a-SmYO3 on GaN
functional: r2SCAN meta-GGA
remark: a learned potential made the glass
gate insulator density ρ_ins: 5.979 g/cc
ε_∞ of the gate dielectric: 3.863